wurtzite-structure AlN with 8.33% of its cation sites occupied by B, (0001) film, εxx = εyy = +3%, single SQS cell (Al44B4N48), single ferroelectric domain by r2SCAN meta-GGA (remark: not checked against measurements) → piezoelectric constant e33 2.09 C/m², piezoelectric constant e31 -0.35 C/m², piezoelectric constant e15 0.07 C/m², piezoelectric constant e31,f of a clamped film -1.08 C/m²